Computed values

alpha-quartz SiO2, P-P pair (P(Si)–P(Si)), N↑ − N↓ equivalent to 1 μB at q = -1 and 0 μB at q = -2, higher-lying local minimum at q = -1
functional: DFT-HSE06
remark: one charge is never the lowest (negative U); one vibration describes it poorly; such barriers missed their lab check, and real ones can be far lower
classical barrier to electron trapping by the defect in charge state -1, from configuration-coordinate curves: 0.09 eV
Marcus activation energy for electron capture by the defect in charge state -1: 0.02 eV
hole capture barrier from Marcus theory (initial charge state -2): 2.02 eV

aqueous conversion of [Bi(C2H6NO)(C2H8NO)(H2O)4]³⁺ (distorted pentagonal bipyramidal, singlet, ligand bound by 1 alcohol O, 1 alcohol OH and 1 amine N, protonated at amine N and coordinated alcohol O) to [Bi(C2H7NO)(C2H8NO)(OH)(H2O)4]³⁺ (pentagonal bipyramidal, singlet, ligand bound by 1 alcohol O and 1 alcohol OH, protonated at amine N ×2 and coordinated alcohol O), balanced by liquid water; ligand, in any protonation state: ethanolamine
functional: PBE0-D3(BJ)/SMD//B3LYP-D4 with no outer waters
remark: not checked against measurements
ΔG⦵ at 25 °C: 18.2 kJ mol⁻¹

Ni(dmap)2 adsorbed on Al/Ni-terminated NiAl(110) precovered with 21.9 Ni per nm², 1.64 nm² cell, dmap: 1-dimethylamino-2-propoxide
functional: rev-vdW-DF2
longest C-N bond length in the adsorbate: 1.48 angstrom

interstitial H in amorphous In-Sn-Zn oxide (In:Sn:Zn = 4:1:1), mean over sites
functional: DFT-r2SCAN
remark: a learned potential made the glass; not checked against measurements; the RPA puts such levels lower in energy
(+1/-1) transition level below the conduction band minimum (only hydride configurations counted for charge -1): -1.49 eV

gas-phase abstraction Ni(EtCp)2 + F → Ni(cyclo[C(CHCH3)CHCHCHCH])(EtCp) + HF
functional: ωB97X-D3(BJ)
entropy change of the reaction at 298 K and 1 bar: 7.2 J/(mol K)
change in zero-point energy on reaction: -6.6 kJ mol⁻¹

reaction Ni(EtCp)2* → Ni(EtCp)* + (EtCp)* on Ni/Si-terminated NiSi(111) precovered with 3.9 I per nm², supercell area of 1.54 nm²
functional: harmonic transition-state theory on RPBE//rev-vdW-DF2
remark: the barrier may be too high, as the path starts above the reactants' lowest state; any barrier to entering the layer is left out; may be too fast, as any rise to the separated fragments isn't counted
log10 of the reactive sticking coefficient at 300 °C, neglecting site blocking by the layer: -27.8

Sn-substituted InSb (F-43m, 6.25% Sn occupancy on the In site, 9.0×10²⁰ cm⁻³), ordered neutral dopants, r2SCAN+rVV10 lattice parameters of the pristine host, spin-orbit coupling neglected
functional: DFT-r2SCAN
remark: not checked against measurements
dopant scattering strength for electrons 0.72 eV from the band edge at scattering vector 0.96 Å⁻¹, as rms matrix element times cell volume: 94 eV Å³

pristine (-111) facet of m-ZrO2, Cl atom (bonded to Ti) of intact adsorbed TiCl4, at a coverage of 0.75/nm²
functional: HSE06 ΔSCF on r2SCAN+rVV10 geometries
remark: not checked against measurements
Cl 2p3/2 XPS chemical shift referenced to the Cl atom bonded to Ti in the free TiCl4 molecule: -1.82 eV

diamond-cubic Ge (space group Fd-3m), Si on Ge's site next to interstitial F, at the measured lattice, charge -1, C3v symmetry, atom: the defect's Si, with 1 F and 4 Ge as neighbours
functional: DFT-r2SCAN
remark: the cell may be too small; may depend on the cell's size and k-points
largest wavenumber from the one-atom partial Hessian (rest of the lattice frozen): 373 cm⁻¹
Einstein-oscillator wavenumber ν̃_E for one atom vibrating along its second-stiffest axis in an otherwise rigid lattice: 373 cm⁻¹
lowest principal Einstein frequency of the atom with the rest of the lattice held fixed: 331 cm⁻¹

the aqueous cleavage of the Si-O bond of Si(CH3)2-O in the ring Si(CH3)2O(SiH2O)3 (a cluster model of a low-k organosilicate) by acid hydrolysis with H3O⁺, 3 further explicit waters, etchant at 1 mol/L, associative path
functional: B3LYP-D4/C-PCM
remark: this method missed its lab check; probably too high, as the hydronium must stay beside the bond
free energy rise between the two structures that determine the ωB97M-V barrier (25 °C): 104.8 kJ mol⁻¹

ferroelectric orthorhombic HfO2, F-N pair (F(O)–N(O)), q = +1, S = 1/2, 3-fold and 3-fold coordinated O sites with mean Hf–O distances of 2.10 and 2.10 Å, approximate C1 symmetry
functional: PBEsol on HSE06 geometries
remark: the electron may be partly the host's own
combined contribution of all fluorine atoms to the net spin magnetisation: 0.00 electrons
combined contribution of all hafnium atoms to the net spin magnetisation: -0.01 electrons
combined contribution of all nitrogen atoms to the net spin magnetisation: 0.76 electrons
combined contribution of all oxygen atoms to the net spin magnetisation: 0.25 electrons

reaction 1/2 [RuCl2(CO)3]2(g) + 5/3 Al(C2H5)3(g) → RuAl(s) + 2/3 AlCl3(g) + 5 C2H4(g) + 3 CO(g) + 5/2 H2(g)
functional: RPBE//rev-vdW-DF2
remark: this method missed its lab check, putting depositions too far uphill
electronic contribution to the reaction energy: 3.31 eV
thermodynamic driving force as ΔG of reaction at 200 °C, each gas at 1 bar: -3.38 eV
thermodynamic driving force as ΔG of reaction at 300 °C, each gas at 1 bar: -4.58 eV
thermodynamic driving force as ΔG of reaction at 400 °C, each gas at 1 bar: -5.77 eV

interstitial H atom beneath the W(100) surface, 1.2 H nm⁻², minimum-energy site for 2.15 Å ≤ depth ≤ 4.3 Å
functional: BEEF-vdW on rescaled rev-vdW-DF2 geometries
E_abs = E(host + H) − E(host) − ½ E(H2, gas): 1.01 eV

4H-SiC (space group P63mc), N-vacancy pair (N(C)–V(Si)), hk configuration, C(h) and Si(k) sites, total magnetic moment 1 μ_B for q = -2 and 0 μ_B for q = -3
functional: DFT-HSE06
ΔQ (-2/-3): 0.74 amu^½ Å
largest atomic displacement between the -2 and -3 charge states: 0.07 angstrom

AlAs, vacancy-H pair (V(As)–H(i)), charge 0, C2v symmetry, local vibrational mode: the highest of 7, an asymmetric Al-H-Al stretch
functional: PBEsol at r2SCAN's lattice
remark: the cell may be too small; may depend on the cell's size and k-points; rough, as the stretch pulls hard on its neighbours
harmonic frequency: 1146 cm⁻¹

TS for the homogeneous vapor-phase exchange of ligands that converts SiBr3CH3 and Al(CH3)3 into SiBr2(CH3)2 and Al(CH3)2Br, reaction path with spin multiplicity 1
functional: ωB97X-D3(BJ)
absolute frequency of the imaginary mode: 108 cm⁻¹
net Hirshfeld charge on the first reactant moiety: 0.00 e

hexagonal La2O3 (space group P-3m1), C-for-La substitution, total magnetic moment 1 μB for q = -4 and 0 μB for q = -5
functional: HISS
remark: the same atoms are lower as another defect; an unsure charge correction; such barriers missed their lab check, and real ones can be far lower
classical barrier to electron trapping by the defect in charge state -4, from configuration-coordinate curves: 0.02 eV
Marcus activation energy for electron capture by the defect in charge state -4: 0.01 eV

rhombohedral InGaZnO4 (R3m) with Ge substituting for 11.1% of the Zn (1.4×10²¹ dopants per cm³), gallium and zinc occupying different crystal layers, neutral dopant superlattice, r2SCAN cell parameters of the undoped host, site symmetry m (C_s), SOC excluded
functional: TASK on r2SCAN geometries
remark: not checked against measurements
dopant scattering strength for electrons 1.51 eV from the band edge at scattering vector 0.73 Å⁻¹, as rms matrix element times cell volume: 79 eV Å³

Si, Sb-Si pair (Sb(Si)–Si(i)), total magnetic moment 1 μB for q = +2 and 0 μB for q = +1
functional: HISS
remark: it has rearranged away from the named sites; the pair isn't bound at some charges; from an extrapolated curve; such barriers missed their lab check, and real ones can be far lower
height of the crossing point above the initial-state minimum in the configuration coordinate diagram, hole capture at q = +1: 0.07 eV

MnCl2(10-14), reaction Mn(NH2)* + Cl* + NH3(g) → Mn(NH2)2* + HCl(g) at a top Mn atom (originally bonded to 5 Cl), 1.58 nm² supercell
functional: r2SCAN+rVV10
remark: not checked against measurements
ligand-uptake reaction energy: 1.06 eV

5-fold site of α-AlF3(01-12), ligand transfer F* + GaCl3 → Cl* + GaFCl2, which hands Cl to a top Al atom (originally bonded to 5 F), 1.92 nm² supercell
functional: rev-vdW-DF2//r2SCAN+rVV10
remark: not checked against measurements; the ligand ends on another atom
ΔE (most strongly bound state found → separated products): 2.26 eV

supported Sb_4 cluster on bare RuO2(110), non-reacted adsorption configuration
functional: r2SCAN+rVV10
remark: this method missed its lab check; the slab's magnetism may be an artefact
energy change on going from the flat-lying to the heaped or upright form: 1.08 eV

Mo3Al8 (space group C2/m), C-vacancy pair (C(i)–V(Al)), Al vacancy at the 4i site, nearest neighbor Al at 2.68 Å, β = 101°
functional: DFT-r2SCAN
relaxation volume in a 220-site supercell: 0.4 Å3
d_min(defect–Al): 1.98 angstrom
separation between the C defect and the vacancy center: 1.70 angstrom

monoclinic (P21/c) ZrO2 with Sc on 6.25% of the cation sites and H on 3.12% of the anion sites, stress-free, one quasi-random Zr30Sc2O62H2 cell
functional: HSE06 on r2SCAN+rVV10 geometries
remark: not checked against measurements
energy relative to the polar o-phase (Pca2_1): -68.4 meV per formula unit

a-GaZnO (Ga:Zn = 2:1), O atom (bonded to 2 Ga and 1 Zn at 1.81 to 2.01 Å), pristine structure from quench run 5
functional: r2SCAN with semicore states
remark: such values missed their lab check; a learned potential made the glass
¹⁷O NMR quadrupolar coupling parameter C_Q: 5.40 MHz

bare β-Ga2O3(010), Cl atom (bonded to Mo, and to Ga of the surface; one of 2 alike) of intact adsorbed MoO2Cl2, coverage 0.73 per nm²
functional: r2SCAN ΔSCF on r2SCAN+rVV10 geometries
remark: its lab check passed, but had no case like this; the surface is metastable, as it has a lower form; at best metastable, as a reacted form is lower
Cl 2p3/2 BE (vs. E_vac of the adsorbate-free surface, one-point calibration to experiment): 204.62 eV

the aqueous cleavage of the Hf-O bond of HfF3-OSi(OH)3 (a cluster model of a silicate of Hf) by HF with H3O⁺, 3 further explicit waters, etchant at 1 mol/L, its parts already together, a path on which the metal first binds the new group
functional: ωB97M-V/C-PCM//B3LYP-D4
remark: this method missed its lab check; includes the metal's uptake of water; the metal may hold too few waters; forms with a further bridge, which can be much lower, were left out
free energy of the pre-reaction complex with respect to the isolated reactants at 25 °C: -98.4 kJ mol⁻¹
Gibbs energy of activation for TS1 measured from the separated reactants (Hf-F formation and H transfer, 25 °C): -75.4 kJ mol⁻¹
Gibbs free energy change from the separated reactants to the bond-intact intermediate bearing a new non-water ligand on the metal center at 25 °C: -100.1 kJ mol⁻¹
Gibbs free energy change ΔG on going from the separated reactants to the second TS (Hf–O scission) at 25 °C: -99.5 kJ mol⁻¹
Gibbs free energy change from the separated reactants to the product complex at 25 °C: -115.8 kJ mol⁻¹

gaseous Si(OH)(OEt), name: ethoxo(hydroxo)silicon
functional: G0W0@ωB97X-D3(BJ)//ωB97X-D3(BJ)
binding energy of the occupied level numbered 1 from the HOMO, degenerate sets counted once: 9.4 eV
binding energy of the occupied level numbered 2 from the HOMO, degenerate sets counted once: 11.2 eV
binding energy of the occupied level numbered 3 from the HOMO, degenerate sets counted once: 11.6 eV
binding energy of the occupied level numbered 4 from the HOMO, degenerate sets counted once: 12.9 eV
binding energy of the occupied level numbered 5 from the HOMO, degenerate sets counted once: 13.6 eV
binding energy of the occupied level numbered 6 from the HOMO, degenerate sets counted once: 13.9 eV

perovskite BaTiO3:Na,Ta (4 Na_Ba + 4 Ta_Ti per 8 f.u.), one SQS cell, fully relaxed to zero stress, Cc symmetry, pseudocubic axes with a ≤ b ≤ c, single domain at 0 K, constant strain
functional: r2SCAN+rVV10 with PBEsol's Born charges and ε∞
remark: this method missed its lab check; seems to include a switch that may be irreversible; the cell is polar, so this may be a frozen ferroelectric's response
ΔD/(ε_0 ΔE) along a between E = ±1 MV/cm: 115
P(1 MV/cm) − P(0) along a in the stiffer sense: 8.25 μC/cm²
energy stored per unit volume at 1 MV/cm along a, in the less easily polarised sense: 3.74 J/cm³

ZnO, B-for-O substitution, q = +3, B relaxed off-site to a vacancy–interstitial-like geometry, no electron–phonon scattering, isotropic average
functional: HSE06 (partly with r2SCAN force constants) + T-matrix and Boltzmann transport
remark: the same calculation in r2SCAN missed its lab check on dopants that give free carriers; the defect's scattering is probably a little low; from a small supercell, whose images affect the defect strongly; the force constants are rough
concentration of defects at which the phonon thermal conductivity at room temperature falls by 10%: 2.9e+18 cm⁻³
concentration of defects at which the phonon thermal conductivity at room temperature falls by 50%: 4.7e+19 cm⁻³

hydroxylated α-Al2O3(0001), with 5.1 terminal OH and 5.1 bridging OH per nm², band of the bend of OH bonded to three Al (mixed with the antisymmetric Al-O stretch of OH bonded to three Al; the lower in wavenumber of 2 such; 7 modes per cell), 1.4 nm² cell
functional: r2SCAN+rVV10
remark: such values missed their lab check in r2SCAN+rVV10
harmonic band position averaged over modes with intensities as weights: 695 cm⁻¹
harmonic frequency of the deuterated isotopologue (D replacing H): 564 cm⁻¹

V_O–2H complex near the Si4O5N2/Si(001) interface, 0.6 angstroms inside the silicon from interface 2
functional: DFT-HSE06
remark: one site in one model; a nearby site is lower; a lower state of another sort isn't counted; not checked against measurements
energy required to remove 2 H as free atoms, with the charge staying at 0: 4.41 eV
energy gained on binding 2 isolated hydrogen atoms, Fermi level at the VBM of Si: 4.41 eV
energy to remove 2 H atoms to the free-atom limit, Fermi level at the Si midgap: 4.41 eV
energy to remove 2 H atoms to the free-atom limit, Fermi level at the bottom of the Si conduction band: 4.41 eV